First-principles data

We ran DFT (r2SCAN) on Ni5Cu4 [I4/mmm, No. 139] and found that its magnetic moment per atom is 0.3 Bohr magnetons per atom.